Formula  Space group  System  Method  Mean distance from Sr to its 12 nearest neighbours [Å]
BaSrZrSnO<sub>6</sub>  Pmm2, no. 25  2 + 2 superlattice  PBE  2.933